Q: What does SCAN+rVV10 give for trigonal Hf2TiW3C2 in P3m1?
A: The density of states within about 0.2 eV of the Fermi energy is 0.879 states/eV per atom.